Simulation summary

At the GGA-PBE level, TiMoN2 (P-6m2) (at 6 GPa) shows an average DOS within approximately ±0.2 eV of the Fermi level of 0.342 states/eV per atom and a Fermi-surface average of vF of 2.068 10⁵ m/s.
According to r²SCAN, AlAgCoRu (#216) has an average DOS within approximately ±0.2 eV of the Fermi level of 0.653 states/eV per atom, a Fermi-surface average of vF of 3.218 10⁵ m/s, an electron spin polarization in an energy window around EF of -52.40 % and a maximum spin magnetic moment on a single atom of 1.716 μB.
At the PBEsol+D3(BJ) level, a two-dimensional (2D) nanosheet of GaAuSSe shows an average DOS within approximately ±0.2 eV of the Fermi level of 0.584 states/eV per atom.
According to BLYP, AgNiY2Mg (#65) (+4.5% (100) biaxial strain) has an average DOS within approximately ±0.2 eV of the Fermi level of 0.878 states/eV per atom, an E_strain of 28.13 meV per atom and a mean in-plane stress (negative in compression) of 3.735 GPa.
According to GGA-PBEsol, RhHf2 (#140) (+2% (100) biaxial strain) has an average DOS within approximately ±0.2 eV of the Fermi level of 1.148 states/eV per atom, an E_strain of 1.677 meV per atom and a mean in-plane stress (negative in compression) of 1.417 GPa.
According to GGA-PBEsol, PbCs2BrI5 (#107) (remark: doubtful) has an average DOS within approximately ±0.2 eV of the Fermi level of 0.353 states/eV per atom.
According to LDA, a two-dimensional (2D) nanosheet of PtHfS2Te2 has an average DOS within approximately ±0.2 eV of the Fermi level of 0.384 states/eV per atom.
At the r²SCAN level, Nb2Hf3N5 (#166) shows an average DOS within approximately ±0.2 eV of the Fermi level of 0.341 states/eV per atom.
According to r²SCAN, BaCd3O4 (Pm-3m) has an average DOS within approximately ±0.2 eV of the Fermi level of 0.107 states/eV per atom.
At the r²SCAN level, L21 Fe2MnSi shows an average DOS within approximately ±0.2 eV of the Fermi level of 0.907 states/eV per atom, a Fermi-surface average of vF of 1.544 10⁵ m/s, an electron spin polarization in an energy window around EF of 99.44 % and a maximum spin magnetic moment on a single atom of 2.838 μB.
At the vdW-DF-cx level, HfZrN (Cmmm) (+2% uniaxial strain along [010], other dimensions held) shows an average DOS within approximately ±0.2 eV of the Fermi level of 0.477 states/eV per atom, an E_strain of 6.476 meV per atom and a σ (uniaxial, tension positive) of 6.528 GPa.
According to GGA-PBEsol, MoZrN2 (#156) has an average DOS within approximately ±0.2 eV of the Fermi level of 0.525 states/eV per atom.
According to r²SCAN, B2 PdAl (Pm-3m) has an average DOS within approximately ±0.2 eV of the Fermi level of 0.301 states/eV per atom, a Fermi-surface average of vF of 10.94 10⁵ m/s and a melting point of 1770 K. Experimentally, it has a melting point of 1916 K (cubic, melting or decomposition, not distinguished).
At the GGA-PBEsol level, PtTa4C4Sn (#156) (1.5 GPa) shows an average DOS within approximately ±0.2 eV of the Fermi level of 0.583 states/eV per atom.
According to r2SCAN+D3(BJ), GaB3As2Sb2 (#156) (12 GPa) has an average DOS within approximately ±0.2 eV of the Fermi level of 0.069 states/eV per atom.
At the LDA level, Ni2PtPd (#65) (lattice parameters set to FePtNi2 values) shows an average DOS within approximately ±0.2 eV of the Fermi level of 1.612 states/eV per atom, a Fermi-surface average of vF of 2.610 10⁵ m/s, an electron spin polarization in an energy window around EF of -51.49 % and a maximum spin magnetic moment on a single atom of 0.638 μB.